When In3AlP3Bi (space group Cm) is calculated with DFT-LDA (remark: doubtful: it includes the strain energy of another functional's geometry), the E_form is -0.1 eV per atom.
We ran DFT (PBEsol) on SnZnPbMgTe4 (space group P2/m) and found that its E_form is -0.4 eV per atom.
When CaGeSi (space group Imma) is calculated with HSE06 hybrid DFT, the E_form is -0.2 eV per atom.
When Mg2TeF2 (space group I4/mmm) is calculated with DFT-LDA (remark: doubtful: it includes the strain energy of another functional's geometry), the E_form is -2.4 eV per atom.
We ran MS0 on Li2CN2 (space group R-3m) and found that its E_form is -0.7 eV per atom.
When AlAuIn2Sb2P2 (space group P1) is calculated with r²SCAN+rVV10 (remark: doubtful: it includes the strain energy of another functional's geometry), the E_form is -0.2 eV per atom.
We ran r2SCAN meta-GGA on TiCa6O8 (space group Fm-3m) and found that its E_form is -3.3 eV per atom.
When Rh5Mg (space group P-62m) is calculated with r²SCAN+D3(BJ), the E_form is -0.1 eV per atom.
When Ta4CN3 (space group Pm) is calculated with HSE06 hybrid DFT, the E_form is -0.8 eV per atom.
When SnCa2GeAs4 (space group I-4) is calculated with DFT (PBEsol), the E_form is -0.5 eV per atom.
When La4RuCu (space group Cmmm) is calculated with r2SCAN meta-GGA, the E_form is -0.1 eV per atom.
When TlAlMo2O8 (space group P-3m1) is calculated with DFT-LDA (remark: doubtful: it includes the strain energy of another functional's geometry), the E_form is -2.4 eV per atom.
When Cu9Pd2Li (space group P-3m1) is calculated with r2SCAN meta-GGA, the E_form is -0.1 eV per atom.
We ran PET-OMat-S (machine-learned potential) on Pd3Al (space group I4/mcm) and found that its E_form is -0.6 eV per atom.
When Hg4SnPb3S4 (space group P3m1) is calculated with AM05 (remark: doubtful: it includes the strain energy of another functional's geometry), the E_form is -0.2 eV per atom.
We ran r2SCAN meta-GGA on Na2K4PAs (space group P-6m2) and found that its E_form is -0.5 eV per atom.
When Hf3MgN (space group Pm-3m) is calculated with r²SCAN+SOC, the E_form is -0.7 eV per atom.
When CoGeN2 (space group P63/mmc) is calculated with MACE-MPA-0 (machine-learned potential) (remark: doubtful: it relaxed to a cell whose proportions differ from the given one's by over 8%), the E_form is 0.5 eV per atom.
When Sn2Pb2MgSe5 (space group R3m) is calculated with r2SCAN meta-GGA, the E_form is -0.7 eV per atom.
When Hf2SiN (space group P63/mmc) is calculated with DFT-LDA, the E_form is -1.4 eV per atom.
We ran vdW-DF on AlRbSi (space group P63/mmc) and found that its E_form is -0.2 eV per atom.
When Cu2CaSiAs (space group I4mm) is calculated with DFT (PBEsol), the E_form is -0.5 eV per atom.
We ran OFR2 on Mo3ZrCN3 (space group P3m1) (remark: doubtful: it includes the strain energy of another functional's geometry) and found that its E_form is -0.7 eV per atom.
We ran r2SCAN meta-GGA on TiBaLi2O4 (space group I-42m) and found that its E_form is -2.9 eV per atom.